First-principles data

| compound | symmetry | system | method | remark | result |
|---|---|---|---|---|---|
| amorphous SiO2 with 4.1 OH/nm² | - | band of the Si-O stretch of O bonded to Hf and Si (mixed with the bend of OH bonded to Si; 2 modes per cell) at the reacting site before the step O-H* + O-Hf(NEtMe)3* → (O)2Hf(NEtMe)2* + HNEtMe (earlier: Hf(NEtMe)4 binds at O-H and loses NEtMe as HNEtMe), simulation cell of 1.5 nm² | rev-vdW-DF2 | not checked against measurements; one small patch, and a learned potential made the glass | IIR per cell (E ⊥ surface) 240 km/mol |
| ordered In0.125Al0.875N | #8 | manganese replacing indium (Mn_In), ordered alloy | HSE06 | less sure for a partly filled d or f shell; the host's gap may be too narrow; this method missed its lab check | charge-state transition level (+1/+2) referenced to the VBM 0.74 eV; charge-state transition level (+1/+2) under the CBM 3.80 eV; charge-state transition level (0/+1) referenced to the VBM 1.33 eV; charge-state transition level (0/+1) under the CBM 3.21 eV; charge-state transition level (-1/0) referenced to the VBM 2.21 eV; charge-state transition level (-1/0) under the CBM 2.33 eV |
| amorphous Al2O3 with 7.2 OH groups/nm² | - | surface O atom (bonded to 3 Al, and to Hf of the adsorbate; 1.8 Å below the adsorbate-free surface's top heavy atom) beside intact adsorbed Hf(OEt)4, adsorbate coverage of 0.45 per nm² | r²SCAN+rVV10 | one small patch, and a learned potential made the glass; the surface is metastable, as it has a lower form; a bond of the surface opens | shortest O–Al bond 1.83 Å; longest O-Al bond distance 1.91 Å; length of the O-Hf bond to the adsorbed species 2.49 Å |
| Ta2AlC | #194 | zinc replacing carbon (Zn_C) | RPBE on r²SCAN geometries | not checked against measurements | solution energy of Zn relative to bulk Zn and diamond 5.43 eV |
| Ru (ruthenium) | #194 | ordered alloy with molybdenum at a site fraction x = 1/16 on the ruthenium sublattice, Ru15Mo (P-6m2), uncharged cell | r²SCAN | good to about 1 Å³ | volume change per Mo atom relative to the pure host 1.9 Å3 |
| a-HfO2/a-SiO2 between TiN(001) electrodes with 1.7 extra O atoms per nm² | - | Ti atom (bonded to 5 N at 2.05 to 2.25 Å and 1 Si at 2.87 Å; 1.9 Å from the defect's centre; in the electrode's outer plane against the amorphous SiO2) at an O vacancy (2.0 Å into the amorphous SiO2 from the electrode's outer plane) in a stack | LAK ΔSCF on r²SCAN geometries | atoms' shifts narrowly missed their lab check; one small model of the interface; the stack has a lower, rebuilt form | XPS binding-energy shift of Ti 2p from the same atom's defect-free value -0.54 eV |
| interstitial O near the interface of SiO2 with the ±c faces of 4H-SiC | - | 0.7 Å into the amorphous SiO2 from interface 1, the Si face, (0001), of 4H-SiC against SiO2, bonded to 1 C + 1 Si at charge +2, bonded to 1 Si at charge -2 | HSE06 | one site in one model; one charge is only metastable; this method missed its lab check | (0/-2) charge transition level above the a-SiO2 VBM 5.81 eV; separation between the amorphous SiO2 conduction-band edge and the 0/-2 trap level, EC − Et 1.66 eV; thermodynamic charge-state transition energy (-1/-2) measured from the valence band top of 4H-SiC 3.28 eV; -1/-2 ionization level below the CBM of 4H-SiC -0.14 eV; (-1/-2) charge transition level above the a-SiO2 VBM 5.49 eV; separation between the amorphous SiO2 conduction-band edge and the -1/-2 trap level, EC − Et 1.98 eV |
| bare hexagonal La2O3(0001) | - | ordered monolayer of the sulfonic acid C18H38O3S (R-SO3H → RSO3* + H*, R = octadecyl, H* on a surface anion), 2.99 molecules per nm², 2 per cell | rev-vdW-DF2 | this kind of calculation missed its lab check; such changes were mostly too negative; includes a rearrangement of the surface | coating-induced work function change Δφ from the vacuum level shift under flat-band conditions -0.88 eV |
| interstitial Rh atom in densified a-SiO2 | - | εF = Eg/2, referenced to the VBM | DD-PBE0 on r²SCAN geometries | not checked against measurements; the glass is a bond-switching model | lowest-energy charge state 1 e |
| polar orthorhombic (Pca21) Hf0.5Zr0.5O2 with Ag on 6.25% of the cation sites and compensating vacancies on 4.69% of the O sites | - | stress-free, one quasi-random Hf15Zr15Ag2O61 cell | r²SCAN+rVV10 | - | mean net Bader charge of Ag 0.64 e; mean net Bader charge of Hf 2.72 e; mean net Bader charge of Zr 2.68 e; mean net Bader charge of O -1.35 e |
| W2C (ditungsten carbide) | #162 | vacancy-mediated migration of chromium, W-site substitutional–vacancy pair, vacancy also on the W site | optB86b-vdW on r²SCAN geometries | the same calculation in r2SCAN missed its lab check | Q at fixed vacancy concentration 2.28 eV |
| amorphous In-Ga-Zn oxide (In:Ga:Zn = 3:2:1) | - | In atom (with a share of the trapped electrons; neighbours O at 2.10, 2.15, 2.20 and 2.30 Å; nearest metal In at 2.84 Å; 2.21 Å from the defect) at an O vacancy holding one H (charge -1; as H on metal; the missing O was bonded to 1 In, 1 Ga and 1 Zn; nearest metals Zn at 1.9 Å, Ga at 1.9 Å, In at 2.2 Å, Ga at 3.2 Å and In at 3.7 Å) | r²SCAN ΔSCF | not checked against measurements; a learned potential made the glass; metals trap two of the electrons, and in HSE06 such forms are almost never as stable as charge +1; without the cell's charged background, about 0.2 eV higher per unit of positive charge | In 3d core-level binding energy shift relative to the In average in the defect-free film -0.36 eV |